Calculated properties

We ran DFT-r2SCAN on tellurium grain boundary diffusion in fcc silver at the Σ9 (221)[1-10] symmetric tilt GB (remark: this method missed its lab check) and found that its activation energy for diffusion along [1-10] (including any defect formation energy) is 0.56 eV and its activation energy for diffusion along [11-4] (including any defect formation energy) is 0.64 eV.
We ran HSE06 on r²SCAN geometries on an H atom (of a hydroxyl; nearest O at 1.008 and 1.52 Å; its O has Ga at 1.85 Å (which has 4 O), Zn at 1.95 Å (4 O)) at interstitial H (charge -1; as a hydroxyl; nearest metals Zn at 2.4 Å, Ga at 2.5 Å, Zn at 2.6 Å, Ga at 2.7 Å and Zn at 2.7 Å) in a-InGaZnO (In:Ga:Zn = 1:2:1) (remark: such values missed their lab check, which had only other elements; a learned potential made the glass; it may ionize in a larger cell; metals trap two of the electrons, and in HSE06 such forms are almost never as stable as charge +1) and found that its ²H quadrupole coupling constant C_Q is 0.173 MHz and its electric field gradient asymmetry parameter is 0.10.
We ran r²SCAN+rVV10 on a free-standing (010) slab of monoclinic (P21/c) Hf0.5Zr0.5O2 with 5 cation layers (Hf planes alternating with Zr planes, no capping or adsorbates) (remark: not checked against measurements; it may have no barrier to the lower form; only metastable; the k-mesh can miss a band edge) and found that its ionisation energy I measured to the upper of the slab's two vacuum levels is 7.77 eV, its surface ionization potential on the side where the vacuum level lies lower is 7.59 eV, its electron affinity of the surface with the higher vacuum level is 4.06 eV, its EA (lower-vacuum-level face) is 3.89 eV and its calculated E_g (counting any surface states) is 3.71 eV.
When surface-bound Al(CH3) on the mixed Al/Rh-terminated (110) plane of RhAl (cell cross-section 1.01 nm^2) is calculated with optB88-vdW//rev-vdW-DF2 (remark: not checked against measurements; at best metastable in rev-vdW-DF2), the adsorbate formation energy averaged over the layer, 9.9 nm⁻², with chemical potentials set by Al(s), CH4(g) and H2(g) is -0.25 eV.
When a Zn atom (bonded to 4 O at 1.87 to 2.15 Å) in low-density amorphous structure of InGaZnO4 at 5.53 grams per cubic centimetre (undefected host, quenched structure no. 7) is calculated with DFT-r2SCAN (remark: such values missed their lab check; a learned potential made the glass), the ⁶⁷Zn quadrupolar coupling constant C_Q is -31.5 MHz and the electric field gradient asymmetry parameter is 0.34.
We ran r²SCAN+rVV10 on 2-atom tungsten cluster on the (110) surface of molybdenum (most stable flat-lying geometry) and found that its min. d(W–W), intracluster is 2.50 Å, its d_min to surface Mo is 2.41 Å, its Bader net charge on the supported cluster (positive = electron-deficient) is -0.35 e, its Σm_Hirshfeld over the cluster atoms (spin only) is 0.0 Bohr magnetons and its energy to detach the cluster from the support with its shape held frozen (positive if bound) is 10.58 eV.
We ran DFT-r2SCAN on a substitutional B atom (B_Ru) in hexagonal Ru (ruthenium metal) [P63/mmc] (remark: not checked against measurements) and found that its ΔE_f relative to the most stable B site is 1.01 eV.
When single Ni atom on freestanding pristine monolayer 1T-SnS2 is calculated with RPBE on r²SCAN+rVV10 geometries (remark: not checked against measurements), the ΔE‡ for passage through the sheet, relative to the landing site is 2.17 eV.
When gaseous CH3CCCH2 is calculated with ωB97M-V//ωB97X-D3(BJ) (remark: not checked against measurements), the first adiabatic ionization energy is 7.81 eV.
When the vacancy-vacancy pair (V_In–V_O) in bixbyite indium(III) oxide [Ia-3] (charge 0, spin 1/2, on the In site with 6 O at a mean 2.19 Å, about C1 symmetry, nucleus: In with 6 O at 2.05 to 2.28 Å, 2.28 Å from the atom with the most spin) is calculated with r²SCAN on HSE06 geometries (remark: this charge is never the stable one; the isotropic part lacks core polarization), the Fermi contact hyperfine parameter a of ¹¹⁵In is -58.9 MHz and the ¹¹⁵In dipolar hyperfine coupling T (A∥ = A_iso + 2T) is -2.24 MHz.
We ran r²SCAN+rVV10 on trisilylamine adsorbed on bare cubic TaN(100), distorted (coverage 0.65 per nm², reacted: split into SiH2 (on N and Ta), 3 × H (on Ta) and Si2NH4 (on N and Ta), 3 Si-H and 1 Si-N bonds opened) (remark: this method missed its lab check; the thin slab distorts; the surface is metastable, as it has a lower form; other products may be lower) and found that its reactive chemisorption energy, gas-phase reference (negative = exothermic) is -4.04 eV.
We ran DFT-r2SCAN on H bound to a monovacancy in cubic V (vanadium) [Im-3m] (nearest neighbors of H: 5 V) (remark: run without spin, though r2SCAN would give the crystal moments) and found that its E_b of interstitial H to the vacancy (no ZPE, E_b > 0 for attraction) is 0.33 eV and its interstitial H–vacancy binding energy including zero-point energy (positive = attractive) is 0.39 eV.
We ran rev-vdW-DF2//r²SCAN+rVV10 on the reaction Mo(cht)(CO)3 → Mo(cht)(CO)2* + CO (Mo(cht)(CO)3 = tricarbonyl(cycloheptatriene)molybdenum) at a full inhibitor layer of ethanol (bound by EtOH + OH* → C2H5O* + H2O; 5.4 per nm²), less one molecule per cell, on amorphous Al2O3 film surface with an areal OH density of 7.2/nm² (simulation cell cross-section 1.11 nm²) (remark: not checked against measurements; a spectator ligand has slipped on or left its metal; one patch of a glass that a learned potential made; the slab has a lower form) and found that its E(adsorbed products) − E(separated reactants) is 1.85 eV.
When a (001) superlattice of rutile TiO2 and ZrO2 (3 and 1 cation planes in turn, stress-free, space group Imma, the ideal rutile cell's axes a ≤ b, single domain at 0 K and fixed strain) is calculated with DFT (LDA) (remark: the same calculation in r2SCAN+rVV10 missed its lab check; undoped rutile TiO2 comes out much too soft), the isotropic average of the static dielectric tensor is 107, the zero-frequency relative permittivity along the layer normal is 192, the static dielectric constant ε_0 in the a direction is 64.2, the zero-frequency dielectric constant for E ∥ b is 64.2 and the static dielectric tensor component ε_cc is 192.
When an O atom (bonded to 1 In and 2 Zn; 3.05 Å from the defect) at an O vacancy holding two H (charge 0; as two H on metals; the missing O was bonded to 1 In, 1 Ga and 2 Zn; nearest metals Zn at 1.9 Å, Ga at 1.9 Å, Zn at 2.2 Å, In at 2.8 Å and Ga at 3.4 Å) in a-InGaZnO (In:Ga:Zn = 3:1:2) is calculated with HSE06 on r²SCAN geometries (remark: such values missed their lab check; a learned potential made the glass), the C_Q (e²qQ/h) of ¹⁷O is 4.47 MHz.
We ran PBEsol ΔSCF on r²SCAN+rVV10 geometries on a C atom (bonded to 2 H, C and Al; one of 2 alike) of intact adsorbed AlEt3 on pristine C54 TiSi2(001) (at a coverage of 0.64/nm²) (remark: not checked against measurements; the thin slab distorts; the surface is metastable, as it has a lower form) and found that its core-level C 1s binding-energy shift (relative to C bonded to 2 H, C and Al in gaseous AlEt3, after adding the adsorbate-free surface's work function) is -1.86 eV.
When the reaction SiHCl(g) + H* → SiH2Cl* (insertion in a surface bond) at a surface Ge atom next to Ge on Si(001)-(2×1)-H surface (periodic surface cell, 2.36 nm²) is calculated with HSE06-D3(BJ)//r²SCAN+rVV10 (remark: not checked against measurements; a lower path may exist), the activation barrier from the adsorbed state is 0.23 eV, the apparent activation energy (TS relative to the separated reactants) is -0.80 eV and the reverse activation energy is 1.95 eV.
When bis(ethylcyclopentadienyl)ruthenium adsorbed on a full inhibitor layer of pyridine (bound by pyridine + H* → C5H6N*; 1.4 per nm²), less one molecule per cell, on amorphous TiO2 film surface with an areal OH density of 4.1/nm² (simulation cell cross-section 1.46 nm²) is calculated with r²SCAN+rVV10 (remark: not checked against measurements; one patch of a glass that a learned potential made), the molecular ΔE_ads (negative for binding) is -1.00 eV.
We ran rev-vdW-DF2 on r²SCAN+rVV10 geometries on the reaction Si-N + H2O → Si-OH + H-N of one molecule with one Si-N bond in amorphous SiCN:H dielectric whose H atomic fraction is 21% (represented by Si46N32C26H28) (one representative scissile bond of 1.79 Å making angles of 116° and 120° at N, first shells: 3 N and 1 C around the attacked Si, 3 Si around the leaving N) (remark: not checked against measurements; the glass is a bond-switching model; this glass's gap and easiest reactions may be those of defects) and found that its energy of the pre-reaction complex relative to the gas-phase molecule and the bare glass is -0.48 eV.
When wurtzite Al0.67Sc0.33N with La on 8.33% of the cation sites ((0001) film at +2% biaxial strain, one quasi-random Al28Sc16La4N48 cell) is calculated with r²SCAN+rVV10, the effective coordination number of N is 3.6 and the average bond length l_av of N is 1.988 Å.
When rock-salt-structured MgO with Mg-site Be substitution (8 in 16 f.u.) (one SQS supercell relaxed to zero stress, P1 symmetry, pseudocubic a ≤ b ≤ c) is calculated with DFT-PBEsol (remark: the same calculation in PBEsol on the r2SCAN+rVV10 structure missed its lab check; the rock-salt cell is probably only metastable), the high-frequency dielectric constant along a is 3.12, the ε_∞ along b is 3.17 and the ε_∞ (E ∥ c) is 3.14.
When gaseous MoF(NH2)⁻ (quartet, anion of: amidofluoromolybdenum) is calculated with ωB97X-D3(BJ) (remark: a ground state's spin is unsure), the vibrational zero-point energy is 0.694 eV, the lowest harmonic vibrational frequency is 71 cm^-1 and the ω_max (harmonic) is 3612 cm^-1.
We ran HSE06 ΔSCF on r²SCAN+rVV10 geometries on a C atom (in CH3; bonded to 3 H, and to Si of the surface) of reacted InMe3 (split into C2H6In (on N) and CH3 (on Si)) on amorphous Si3N4 bearing 4.3 NH2 groups and 4.3 NH groups per square nanometer (at a coverage of 0.86/nm²) (remark: its lab check passed, but had no case like this; one small patch, and a learned potential made the glass; the surface is metastable, as it has a lower form; other products may be lower) and found that its C 1s BE (vs. E_vac of the adsorbate-free surface, one-point calibration to experiment) is 288.31 eV.
When the gas-phase reaction MoCl5 + HOSiH2OSiH2OH → Mo(OSiH2OSiH2OH)Cl4 + HCl (second reactant: a molecular model of a pair of neighbouring silanols; surface modeled: silica) is calculated with ωB97X-D3(BJ), the Mo–Cl bond distance (reacting bond, first reactant) is 2.28 Å, the MBO of the reacting Mo–Cl bond in reactant 1 is 1.13, the q(Mo) (Hirshfeld, reactant 1) is 0.65 e, the internuclear distance of the reacting H–O bond in the second reactant is 0.97 Å and the Mayer's bond order for the reacting hydrogen-oxygen bond in the second-listed reactant is 0.93.